DFT results

a collision-limit estimate on PBE0-D3(BJ) run on gas-phase reaction IrI4 → IrI3 + I (remark: not checked against measurements; a ground state's spin is unsure) finished: log10 of an upper bound on the high-pressure rate constant in s⁻¹ (200 °C) = -1.4, log10 of an upper bound on the high-pressure rate constant in s⁻¹ (300 °C) = 1.8, log10 of an upper bound on the high-pressure rate constant in s⁻¹ (400 °C) = 4.0
ωB97M-V/SMD//B3LYP-D4 with no outer waters run on aqueous conversion of [Fe(C6H4O2)(H2O)4] (octahedral, quintet, ligand bound by 2 phenolic O) to [Fe(C6H4O2)(H2O)3] (trigonal bipyramidal, quintet, ligand bound by 2 phenolic O), balanced by liquid water; ligand, in any protonation state: catecholate (remark: not checked against measurements) finished: standard Gibbs energy change at 25 °C = 4.3 kJ/mol
r2SCAN + Landauer transport run on interstitial F at the asymmetric 70° grain boundary (10 -6 -4 1)/(8 -6 -2 -9) in hcp Ru, site ranked 2 of 79 from the most stable by a learned potential, 0.99 solute atoms per nm² (remark: this method missed its lab check on pure metals' clean boundaries) finished: specific resistance added to the clean boundary's = 0.145 fΩ m², specific resistance = 0.905 fΩ m², mean electron reflection probability (incident from the (10 -6 -4 1) grain) = 56.2 %, mean electron reflection probability (incident from the (8 -6 -2 -9) grain) = 61.4 %, Landauer conductance per area = 0.6499 ×10¹⁵ S/m²
r2SCAN on r2SCAN+rVV10 geometries run on silanol-terminated SiO2 (α-cristobalite, (101) face) with 4.9 single ≡Si–OH sites per nm², C atom (in a molecule with no bond to the surface; bonded to 2 H and 2 C; one of 2 alike) of intact adsorbed 3-hexyne, θ = 0.61 nm⁻² finished: Bader charge of C (ground state) = 0.21 e, Bader charge of C (with the core hole, counting its charge) = -1.08 e, adsorbate's gain of Bader electrons with the core hole (which overstates the charge transfer) = 0.05
detailed balance with unit sticking on r2SCAN+rVV10//rev-vdW-DF2 run on CH3Cl* on Al-terminated Al3Ti(110) (remark: the same calculation in rev-vdW-DF2 missed its lab check on binding energies) finished: log10 of the desorption rate constant in s⁻¹ (200 °C) = 11.5, log10 of the desorption rate constant in s⁻¹ (300 °C) = 11.9, log10 of the desorption rate constant in s⁻¹ (400 °C) = 12.2
r²SCAN run on amorphous In-Ga-Zn oxide (In:Ga:Zn = 4:1:1), In atom (bonded to 5 O at 2.02 to 2.29 Å), defect-free, quenched sample 1 (remark: such values missed their lab check, which had only other elements; a learned potential made the glass) finished: quadrupole coupling C_Q of ¹¹⁵In = -242 MHz, field-gradient asymmetry η = 0.85
rev-vdW-DF2 run on Si2H6 adsorbed on TiN(111) terminated by a NH monolayer that continues the N sublattice, molecular adsorbate, areal density 1.08 nm⁻² (remark: not checked against measurements; an idealized termination) finished: adsorption energy (negative if bound) = -0.29 eV
HSE06 run on N on O's site in amorphous In-Ga-Zn oxide (In:Ga:Zn = 2:1:3), at an O site originally bonded to In at 2.19 Å, In at 2.22 Å, In at 2.23 Å, In at 2.25 Å (remark: a learned potential made the glass; not checked against measurements, and a related check on crystals missed; a single hole may be bound too weakly; one site in one model; includes a lasting rearrangement of the glass) finished: transition level below conduction band (+1/0) = 0.75 eV, transition level below conduction band (0/-1) = 0.75 eV, transition level above valence band (+1/0) = 1.65 eV, transition level above valence band (0/-1) = 1.65 eV
HSE06 on r2SCAN geometries run on InGaZnO4 (R3m) with Ti on 11.1% of the Ga sites (1.4×10²¹ cm⁻³), crystal with Ga and Zn in separate layers, periodic array of neutral dopants, at the undoped r2SCAN lattice, no spin-orbit coupling (remark: this method missed its lab check) finished: Fermi level above the valence band edge = 4.277 eV, rise of the absorption edge = 1.295 eV, optical effective mass of the electrons = 0.494 m_e, unscreened plasma energy = 1.95 eV
r2SCAN+rVV10 run on Si(100)-(2×1), with one H on each dimer atom, reaction Si-H* + Hf(NEtMe)4 → Si-Hf(NEtMe)3* + HNEtMe (Hf(NEtMe)4 = tetrakis(ethylmethylamido)hafnium), 1.18 nm² cell (remark: not checked against measurements) finished: reaction energy (from the separated reactants to the adsorbed products) = -0.51 eV, reaction energy (from the separated reactants to the separated products) = -0.22 eV, desorption energy of the gaseous product = 0.29 eV
RPBE + harmonic transition-state theory on rescaled rev-vdW-DF2 geometries and vibrations run on outward diffusion of H at the Si-terminated tetragonal MoSi2(112) surface, 1.2 H atoms/nm², from its most stable site up to 2.15 Å deep to that on the surface, no tunneling (remark: not checked against measurements) finished: log10 of the rate constant in s⁻¹ (200 °C) = 8.2, log10 of the rate constant in s⁻¹ (300 °C) = 9.1, log10 of the rate constant in s⁻¹ (400 °C) = 9.7
PBE0-D3(BJ)//ωB97X-D3(BJ) run on gas-phase reaction e + YF3 → YF2 + F⁺ + 2e (remark: not checked against measurements) finished: thermochemical threshold energy at 0 K = 23.94 eV
ωB97M-V//ωB97X-D3(BJ) run on SbO2(OH)⁻(g) → SbO2⁻(g) + OH(g) (remark: not checked against measurements) finished: dissociation energy at 0 K = 2.28 eV
LAK on r2SCAN geometries run on amorphous In-Ga-Zn oxide (In:Ga:Zn = 5:1:3), Zn atom (bonded to 6 O; 2.58 Å from the defect) at interstitial H (charge +1; as a hydroxyl; nearest metals In at 2.6 Å, Zn at 2.6 Å, In at 2.6 Å, In at 2.6 Å and In at 2.7 Å) (remark: such values missed their lab check; a learned potential made the glass) finished: quadrupole coupling C_Q of ⁶⁷Zn = 10.3 MHz
one-shot HSE06 on r2SCAN+rVV10 orbitals and geometries run on a free-standing (100) film of 6 cation layers cut from polar orthorhombic (Pca21) Hf0.5Zr0.5O2, polar axis c, Hf and Zr in alternate planes, 1×2 cell, bare, doped with 2 Gd for Hf and 1 O vacancy per 51 Å² cell, dopants in the middle layers (remark: not checked against measurements; the doped film is only metastable) finished: solution energy (taking up bixbyite Gd2O3 and giving off monoclinic HfO2) = 0.608 eV per Gd
LAK on r2SCAN geometries run on In2O3 in the amorphous state, O atom (bonded to 4 In; 2.91 Å from the defect) at interstitial H (charge -1; as H on metal; nearest metals In at 1.8 Å, In at 2.0 Å, In at 3.1 Å, In at 3.4 Å and In at 3.4 Å) (remark: such values missed their lab check; a learned potential made the glass; usually not the lowest form at this charge; includes a lasting rearrangement of the glass) finished: quadrupole coupling C_Q of ¹⁷O = 2.24 MHz
HSE06 on r2SCAN geometries run on Ga-Zn-O in the amorphous phase (Ga:Zn at. ratio 1:5), Zn atom (neighbours O at 1.94, 1.96 and 1.98 Å; nearest metal Ga at 2.80 Å; 1.84 Å from the defect) at an O vacancy (charge +1; the missing O was bonded to 1 Ga and 3 Zn; nearest metals Ga at 1.7 Å, Zn at 1.8 Å, Zn at 2.8 Å, Zn at 2.8 Å and Zn at 3.1 Å) (remark: a learned potential made the glass; this form is never the stable one in HSE06) finished: net s spin on the atom (in its PAW sphere) = 0.026 electrons, net p spin on the atom (in its PAW sphere) = 0.045 electrons, net d spin on the atom (in its PAW sphere) = 0.018 electrons
ωB97X-D3(BJ) run on gaseous Mo(EtCp)2H2, name: bis(ethylcyclopentadienyl)dihydridomolybdenum finished: Hirshfeld charge on the Mo atom = 0.35 e, Hirshfeld charge on each ethylcyclopentadienyl ligand = -0.07 e, Hirshfeld charge on each lone H on the central Mo = -0.10 e
detailed balance with unit sticking on optB88-vdW//rev-vdW-DF2 run on BH2OH adsorbed on Mo(321) (remark: the same calculation in rev-vdW-DF2 missed its lab check on binding energies) finished: log10 of the desorption rate constant in s⁻¹ (200 °C) = -3.4, log10 of the desorption rate constant in s⁻¹ (300 °C) = 0.2, log10 of the desorption rate constant in s⁻¹ (400 °C) = 2.7
harmonic transition-state theory on rev-vdW-DF2 run on decomposition of adsorbed NH to H and N adatoms over nickel-terminated delta-Ni2Si(100) (lattice constants ordered b < a < c) (remark: this method missed its lab check on barriers) finished: log10 of the forward rate constant in s⁻¹ (200 °C) = -0.4, log10 of the forward rate constant in s⁻¹ (300 °C) = 2.0, log10 of the forward rate constant in s⁻¹ (400 °C) = 3.8, log10 of the backward rate constant in s⁻¹ (300 °C, per site at unit coverages) = 5.5
ωB97M-V/C-PCM//B3LYP-D4 run on wet-chemical oxidation of the Ge-Ge bond in a GeH(GeH3)F-GeH3 cluster representing germanium by aqueous HO2⁻, 3 more waters included explicitly, 1 mol dm⁻³ etchant, oxidation proceeds stepwise (remark: this method missed its lab check; ωB97M-V's barriers for Ge and SiGe are far above those from measured etch rates) finished: Gibbs energy barrier at 25 °C (largest rise from the reactants or any minimum reached first) = 88.6 kJ/mol, log10 of the Eyring rate per bond in s⁻¹ (25 °C, 1 mol/L of etchant) = -2.7
r2SCAN+rVV10 run on AlN (wurtzite), La content 33.3% of cation sites, (0001) film, -3% biaxial strain, one Al32La16N48 SQS finished: volume per cation site = 25.77 Å³, c/a ratio = 1.692, mean internal parameter u = 0.3725, mean in-plane stress (positive if tensile) = -7.5 GPa
RPBE//rev-vdW-DF2 run on Zr(N(CH3)2) adsorbed on Si-terminated ZrSi2(021) (axes c < a < b) (remark: the same calculation in rev-vdW-DF2 missed its lab check) finished: formation energy (against Zr(s), CH4(g), NH3(g) and H2(g)) = 0.72 eV
transition-state theory on rev-vdW-DF2//r2SCAN+rVV10 run on Si0.5Ge0.5(100)-(2×1), with one H on each dimer atom, tricarbonyl(trimethylenemethane)ruthenium adsorbed, 1.22 nm² cell, gas at 10 Pa (remark: not checked against measurements; one random arrangement of the alloy) finished: log10 of the equilibrium fractional coverage by the intact molecule, ignoring reactions (250 °C) = -10.0